First-principles data

According to r2SCAN, tetragonal Rh$_2$HfIn (I4/mmm, no. 139) has a calculated density of 12.49 g/cm^3, an energy relative to competing phases of -62 meV atom⁻¹, an atomisation energy per atom of 5.80 eV per atom and a DOS at E$_F$ of 0.28 per eV per atom.
According to r2SCAN, tetragonal KSr$_4$Hf$_3$Ti$_2$ON$_9$ (P4/nmm, no. 129) has a calculated density of 6.09 g/cm^3, an energy relative to competing phases of 24 meV atom⁻¹ and an atomisation energy per atom of 5.85 eV per atom.
According to r2SCAN, trigonal Sc$_7$As$_3$Se (P3m1, no. 156) has a calculated density of 4.12 g/cm^3, an energy relative to competing phases of 126 meV atom⁻¹, an atomisation energy per atom of 4.70 eV per atom and a DOS at E$_F$ of 0.56 per eV per atom.
According to r2SCAN+rVV10, NaMg2GaTe4 (I-4) has a calculated density of 4.03 g/cm^3, an energy relative to competing phases of 59 meV atom⁻¹ and an atomisation energy per atom of 3.04 eV per atom.
According to r2SCAN, triclinic La$_2$MnHfW$_6$O$_{24}$ (P1, no. 1) has a calculated density of 7.08 g/cm^3, an energy relative to competing phases of 54 meV atom⁻¹ and an atomisation energy per atom of 6.59 eV per atom.
According to r2SCAN+rVV10, tetragonal Ag$_5$ScIn$_4$Se$_{10}$ (I$\bar{4}$2d, no. 122) has a calculated density of 5.52 g/cm^3, an energy relative to competing phases of 39 meV atom⁻¹ and an atomisation energy per atom of 3.49 eV per atom.
According to r2SCAN, BaAg2GeS4 (I-42m) has a calculated density of 4.85 g/cm^3, an energy relative to competing phases of -33 meV atom⁻¹ and an atomisation energy per atom of 3.85 eV per atom. As measured, it has a density of 4.898 g/cm³ (tetragonal, calculated from X-ray cell).
According to r2SCAN, LiAuAl (F-43m) has a calculated density of 7.05 g/cm^3, an energy relative to competing phases of 167 meV atom⁻¹, an atomisation energy per atom of 3.24 eV per atom and a DOS at E$_F$ of 0.42 per eV per atom.